Simulation summary

harmonic transition-state theory on optB88-vdW//rev-vdW-DF2 run on reaction MoCp2Cl2* + Al(CH3)2* → MoCp2Cl* + Al(CH3)2Cl* on Mo(110) (remark: the same calculation in rev-vdW-DF2 missed its lab check on barriers; only an estimate, as no saddle converged) finished: common logarithm of the rate constant of the forward reaction in s⁻¹ per site, at 200 °C and unit coverages = 0.2, common logarithm of the rate constant of the forward reaction in s⁻¹ per site, at 300 °C and unit coverages = 2.3, common logarithm of the rate constant of the forward reaction in s⁻¹ per site, at 400 °C and unit coverages = 3.8, log10 of the reverse reaction rate per site in s⁻¹ at unit coverages and 300 °C = -20.2